Q: What does DFT-r2SCAN give for Ta₃CN₂ [R32]?
A: The a-axis length is 5.146 Å and the c-axis lattice parameter is 8.613 Å.